Computed values

When tetragonal Au2 Hf1 In2 Pd2 Zr1 [P-4m2, tetragonal] is calculated with DFT (r2SCAN), the position of the reflectivity dip is 420 nm and the R at the reflectance dip is 40 %.
When orthorhombic Ag1 Al5 Sc6 [Cmmm, orthorhombic] is calculated with DFT (r2SCAN), the density of states at the Fermi energy is 0.52 per eV per atom.
We ran DFT (r2SCAN) on Ba2PtCu3Sb4 [P-4m2] and found that its density of states at the Fermi level with spin-orbit coupling is 0.37 per eV per atom.
When hexagonal Al1 Mg4 Pt2 Si1 [P-6m2, hexagonal] is calculated with DFT (r2SCAN), the position of the reflectivity dip is 480 nm and the R at the reflectance dip is 43 %.